DFT results

Compound	Symmetry	Functional	Result
barium vanadium oxide (Ba$_{2}$VO$_{4}$)	P2$_{1}$/c	HSE06	sizes of the largest moments within atomic spheres (V) 0.69 μB
BrTe$_{2}$ThTl	P2$_{1}$/m	r²SCAN+rVV10 shifted to the HSE06 gap	refractive index at long wavelengths 2.67; electronic permittivity 7.15; refractive index at 589 nm 3.09; birefringence at long wavelengths 0.297; birefringence at 589 nm 0.537; onset of direct absorption at 1 per μm 2.33 eV
terbium indium sulfide (Tb$_{3}$InS$_{6}$)	Pnnm	r2SCAN	mean Bader charge (Tb) 1.96 e; mean Bader charge (In) 1.44 e; mean Bader charge (S) -1.22 e
IrPdP	P4/nmm	r2SCAN	elastic constant (C11) 273 GPa; elastic constant (C12) 174 GPa; elastic constant (C13) 112 GPa; elastic constant (C33) 331 GPa; elastic constant (C44) 35.8 GPa; elastic constant (C66) 130 GPa